Substitutional Pd on the Pt site (Pd<sub>Pt</sub>) (4-fold site) in Ca<sub>2</sub>Pt<sub>3</sub>AlSi<sub>4</sub> (C222) (site fraction 1/9) was studied in rev-vdW-DF2, where its density of states within about 0.4 eV of the Fermi level equals 0.355 states/eV per atom.

Within r²SCAN, a neutral interstitial C atom (C<sub>i</sub>) in Ta<sub>6</sub>NbMo (Cmmm) (32-atom supercell) is found to have a density of states within about 0.4 eV of the Fermi level of 1.037 states/eV per atom.